First-principles data

crystal & case & functional & remark & result \\
\hline
(101) surface of α-cristobalite SiO$_{2}$ with a single-silanol density of 4.9 nm⁻² & C atom (in C7H11HfO2; bonded to 3 C and Hf) of the adsorbed product of the step O-Hf(MeCp)2(OMe)* + H2O → O-Hf(MeCp)(OH)(OMe)* + MeCpH (earlier: Hf(MeCp)2Me(OMe) binds at O-H and loses Me as CH4), adsorbed at an areal density of 0.61/nm² & HSE06 ΔSCF on r2SCAN+rVV10 geometries & its lab check passed, but had no case like this; the product may have lower forms & C 1s binding energy (referenced to the vacuum level of the adsorbate-free surface, calibrated to one measured line) 290.79 eV \\
(0001)-oriented α-Al$_{2}$O$_{3}$ with its surface hydroxylated to 15.3 bridging OH per nm² & C atom (bonded to 2 H, C and In; one of 3 alike) of intact adsorbed InEt3, adsorbed at an areal density of 0.73/nm² & r2SCAN ΔSCF on r2SCAN+rVV10 geometries & its lab check passed, but had no case like this & C 1s binding energy (referenced to the vacuum level of the adsorbate-free surface, calibrated to one measured line) 287.90 eV \\
pristine rhodium (111) substrate & C atom (in C4H9S; bonded to 2 H and 2 C; one of 2 alike) of reacted BuSH (split into C4H9S (on Rh) and H (on Rh)), adsorbed at an areal density of 1.01/nm² & RPBE ΔSCF on r2SCAN+rVV10 geometries & its lab check passed, but had no case like this; other products may be lower & binding energy of the C 1s photoemission line (zero at the Fermi level, calibrated using one measured line) 284.42 eV \\
Ir(111) with a quarter monolayer of O adsorbed at fcc hollows in a (2×2) pattern & C atom (in CH3; bonded to 3 H, and to O of the surface) of reacted AlHMe2 (split into CH3Al (on Ir and O), H (on Ir) and CH3 (on O)), adsorbed at an areal density of 0.98/nm² & r2SCAN ΔSCF on r2SCAN+rVV10 geometries & its lab check passed, but had no case like this; other products may be lower & binding energy of the C 1s photoemission line (zero at the Fermi level, calibrated using one measured line) 285.55 eV \\